DFT results

Crystal  Symmetry  System  Functional  Remark  Result
CuAl2  I4/mcm  Sn at the Cu position (Sn(Cu))  PBEsol + defect scattering theory  not checked against measurements  direction-averaged residual resistivity per atomic percent in the dilute limit 2.09 μΩ cm per at.%
heavily doped InAs (F-43m) with 3.7% substitution of In by Mg ([Mg] = 6.6×10²⁰ cm⁻³)  -  ordered doping with neutral centers, lattice parameters constrained to undoped r2SCAN+rVV10 values, excluding spin-orbit coupling  TASK on r2SCAN geometries  not checked against measurements  valence band maximum relative to the Fermi level 0.199 eV; E_C − E_F 0.940 eV
YCu2Si2  I4/mmm  (100) single crystal, in-plane transport perpendicular to [010], fully diffuse surface scattering (p = 0)  r2SCAN + a Boltzmann size-effect model  not checked against measurements; its bulk resistivity comes from a calculation that missed its lab check  line resistivity at 295 K (5 nm CD, aspect ratio 1) 36.3 μΩ cm; line resistivity at 295 K (10 nm CD, aspect ratio 1) 23.1 μΩ cm; line resistivity at 295 K (20 nm CD, aspect ratio 1) 16.2 μΩ cm
an isolated pair of neutral Be and Rb atoms  -  lowest electronic state found, classical scattering by the repulsive part of the potential, by centre-of-mass energy  scalar-relativistic LDA  not checked against measurements  cross section for momentum transfer at an energy of 100 eV 2.40 Å²; cross section for momentum transfer at an energy of 300 eV 1.20 Å²; cross section for momentum transfer at an energy of 1000 eV 0.504 Å²; cross section for momentum transfer at an energy of 3000 eV 0.192 Å²
the reaction CH3N(CH2)CH2CN(CH)CH3* → CH3N(CH)CH2CN(CH)CH3* + H* on Al/Co-terminated CoAl(110)  -  -  optB88-vdW//rev-vdW-DF2  the same calculation in rev-vdW-DF2 missed its lab check  reaction barrier measured from the adsorbed reactant 0.60 eV
polar Pca2₁ phase of ZrO2 with 3.12 cat.% Mg and compensating vacancies on 1.56% of O sites  -  (111) epitaxial film, biaxial strain of -2%, alloy modelled by one Zr31MgO63 SQS, spatially uniform switching via a tetragonal structure  r2SCAN+rVV10  -  average displacement of the anions with respect to the cations 0.557 Å; average dynamical charge per anion along the switching path -1.98 e
InF2⁻ formation through loss of neutral OH in DEA to gaseous InF2(OH)  -  -  CCSD(T)//ωB97X-D3(BJ)  not checked against measurements  thermochemical threshold at 0 K 0.28 eV
Si-doped polar orthorhombic ZrO2 (Pca2₁) with Si on 6.25% of cation sites  -  film orientation (111), -1% biaxial strain, Zr30Si2O64 simulation cell, one quasi-random structure  r2SCAN+rVV10  -  Si effective coordination number 4.9; average bond length of Si 1.735 Å; Zr effective coordination number 6.4; average bond length of Zr 2.126 Å; O effective coordination number 3.0; average bond length of O 2.079 Å